a silicon dangling bond back-bonded to three oxygen atoms near the interface of SiO2 with Si(001) (3.1 Å into the amorphous SiO2 from interface 1, total charge 0, reaction: Si• + HCl → Si-Cl + H) was studied in r2SCAN meta-GGA (remark: one path at one site in one model; only H's modes are counted, with one too many at the saddle; not checked against measurements), where its ZPE correction to Ea,fwd with ordinary hydrogen (protium) equals -0.101 eV, its zero-point energy contribution to the forward reaction barrier for deuterium equals -0.072 eV, its ZPE(transition state) − ZPE(final state) for hydrogen equals 0.074 eV, its zero-point vibrational energy correction to the reverse activation barrier, deuterium isotope equals 0.053 eV, its ΔZPE of reaction for H equals -0.176 eV and its zero-point vibrational energy (ZPVE) correction to the energy of reaction, deuterium case equals -0.124 eV.